Calculated properties

scalar-relativistic CCSD(T) predicts that a two-atom system of uncharged Tc and W in free space (lowest electronic state found, relative to the separated-atom limit) (remark: not checked against measurements; lacks spin-orbit coupling, which matters here; less sure, as one determinant describes the pair poorly) has a V(r = 1.8 Å) of -2.846 eV.
rev-vdW-DF2 predicts that the reaction MoOCl4* → MoCl4* + O* on Si-terminated Mo3Si(110) (remark: this method missed its lab check) has an activation barrier relative to the adsorbed reactant of 0.47 eV and a saddle-point energy with respect to the gaseous reactant of -3.01 eV.